Computed values

A surface Ru atom (bonded to 6 Al and 4 Ru, and to F of the adsorbate; level with the adsorbate-free surface's top heavy atom; one of 3 alike) beside reacted SF4 (split into FS (on Ru), F (on Al) and 2 × F (on Al and Ru)) on bare RuAl(110) (coverage 1.00 per nm²) was studied in r²SCAN on r²SCAN+rVV10 geometries (remark: other products may be lower), where its ground-state QTAIM charge of Ru equals -1.51 e, its Bader charge of Ru with the core hole (hole charge included) equals -1.39 e and its range of initial-state Ru 3d5/2 core-level shifts among like atoms (max − min) equals 0.05 eV.
Within r²SCAN on r²SCAN+rVV10 geometries, a surface Ru atom (bonded to 9 Ru, and to W of the adsorbate; level with the adsorbate-free surface's top heavy atom) beside reacted WOCl4 (split into Cl3OW (on Ru) and Cl (on Ru)) on pristine ruthenium (0001) substrate (adsorption density 0.99 nm⁻²) (remark: other products may be lower) is found to have a ground-state QTAIM charge of Ru of -0.15 e and a Bader charge of Ru with the core hole (hole charge included) of -0.44 e.
Vacancy-assisted Ru migration in ZrN (Fm3̄m, cubic) (occupying the N lattice site, associated with a missing N atom) was studied in r²SCAN, where its Q_Bader(Ru), lowest-energy state equals -1.99 e, its magnetic moment of Ru in the lowest-energy state equals 0.0 μ_B, its relaxation volume in the lowest-energy state equals 15.9 Å3 and its nearest ruthenium-zirconium separation in the lowest-energy state equals 2.42 angstrom.
Within r²SCAN, an Ru atom inserted into amorphous AlN (q = +1, ensemble mean over amorphous models, lowest-energy site in each) (remark: a learned potential made the glass) is found to have a Ru Bader charge of -0.06 e and a total magnetisation of 1.7 μ_B.
an Ru atom inserted into amorphous LaAlO₃ (q = +4, ensemble mean over amorphous models, lowest-energy site in each) was studied in r²SCAN (remark: a learned potential made the glass), where its Ru Bader charge equals 1.77 e and its total magnetisation equals 2 μ_B.
A Ru atom (bonded to 7 C) of intact adsorbed tricarbonyl(1,3-cyclohexadiene)ruthenium on (1̄11)-oriented monoclinic HfO₂ after surface hydroxylation (2.3 × 10¹⁴ terminal and 2.3 × 10¹⁴ bridging OH groups/cm²) (adsorption density 0.76 nm⁻²) was studied in r²SCAN on r²SCAN+rVV10 geometries, where its ground-state QTAIM charge of Ru equals 0.76 e, its Bader charge of Ru with the core hole (hole charge included) equals 0.37 e and its change in adsorbate Bader electron population from the ground state to the core-hole state (overestimates electron transfer) equals 0.09.
an Ru atom inserted into amorphous Ta₂N (starting positions at the largest voids, after relaxation, mean over sites) was studied in r²SCAN (remark: a learned potential made the glass), where its Bader partial charge of ruthenium at the transition state of the lowest-activation-energy hop equals -0.94 e, its Bader volume of Ru at the transition state of the easiest hop equals 19.7 Å3, its atomic magnetic moment of Ru at the saddle of the minimum-barrier hop equals 0.0 μ_B and its nearest-neighbour distance of Ru at the saddle point of the lowest-barrier hop equals 2.23 angstrom.
Within r²SCAN, Ru migration by the interstitial mechanism in Ti2CN (I41/amd) (an ordered alloy) is found to have a Q_Bader(Ru), lowest-energy state of 0.10 e, a magnetic moment of Ru in the lowest-energy state of 0.0 μ_B, a relaxation volume in the lowest-energy state of 24.2 Å3, a nearest ruthenium-carbon separation in the lowest-energy state of 1.92 angstrom, a nearest ruthenium-nitrogen separation in the lowest-energy state of 1.92 angstrom and a nearest ruthenium-titanium separation in the lowest-energy state of 2.03 angstrom.